[r2SCAN+D3(BJ)-ATM] Nb₂SeS₃ [Cm]: DOS within ~0.4 eV of EF = 0.617 states/eV per atom
[DFT (PBEsol)] TiAlNb2O8 [C222] (remark: doubtful: it relaxed to a cell whose proportions differ from the given one's by over 8%): DOS within ~0.4 eV of EF = 0.520 states/eV per atom, GH = 50.25 GPa, VRH Young's modulus = 138.1 GPa, highest zone-center phonon frequency of the computed cell = 789.4 1/cm, mixing energy relative to TiNbO₄ and AlNbO₄ in the I4̄m2 structure = -12.45 meV/atom, Voigt-Reuss-Hill Poisson ratio ν_VRH = 0.374